First-principles data

At the DFT (r2SCAN) level, Na3Ir3SeS5 [Cm] shows a volume per atom of 18.2 Å3/atom.